Simulation summary

- freestanding (010)-oriented antipolar Pbca Hf₀.₅Zr₀.₅O₂ thin film with a thickness of 6 cation layers, indexing cell: 10.0 × 5.2 × 5.1 Å, cation order: alternating Hf/Zr planes, biaxial strain: +3%, adsorbates: none: r2SCAN+rVV10 (remark: not checked against measurements; it may have no barrier to the lower form; only metastable) in-plane cation–anion polar displacement magnitude δ∥ at the film center 0.033 Å, absolute out-of-plane polar displacement of the cations with respect to the anions at mid-film 0.004 Å
- vacuum-separated ZrO₂ (001) slab containing 6 cation planes and constructed from the tetragonal structure (space group P42/nmc), Miller indices refer to a 3.6 × 3.6 × 5.2 Å cell, 1 O per 26 Å² cell on each surface replaced by 2 Cl each: r2SCAN+rVV10 (remark: not checked against measurements; it may have no barrier to the lower form; only metastable) in-plane cation–anion polar displacement magnitude δ∥ at the film center 0.077 Å, absolute out-of-plane polar displacement of the cations with respect to the anions at mid-film 0.000 Å
- a free-standing (112) film of 8 cation layers cut from tetragonal (P42/nmc) HfO2, indexed on a 3.6 × 3.6 × 5.2 Å cell, 2×1 cell, bare: r2SCAN+rVV10 (remark: not checked against measurements; it may have no barrier to the lower form; only metastable) in-plane cation–anion polar displacement magnitude δ∥ at the film center 0.037 Å, absolute out-of-plane polar displacement of the cations with respect to the anions at mid-film 0.000 Å